| formula | space group | method | density ρ [g/cm³] | signed distance to the hull of all other phases (positive above) [meV atom⁻¹] |
|---|---|---|---|---|
| TiV2O4 | P63mc | r²SCAN+U | 4.51 | 46 |